| crystal | symmetry | case | functional | result |
|---|---|---|---|---|
| Co2Zn2SnGe | Amm2 | - | r2SCAN | lattice parameter a 4.293 Å; unit-cell parameter b 5.380 Å; c-axis lattice parameter 8.095 Å; volumetric mass density 7.815 g/cm^3; average nearest-neighbour interatomic distance 2.434 Å |
| Co5CuTi6 | Cmmm, orthorhombic | in the Co5CuAl6 lattice | HSE06 | calculated band-gap energy 0.00 eV |
| Y2Pd3ZnSi4 | P-4m2, tetragonal | - | HISS | cell volume per atom 16.9 Å³ per atom |
| MnFe2PtCo2 | Cmmm, orthorhombic | - | PET-OMat-S (machine-learned potential) | bulk elastic modulus 180 GPa |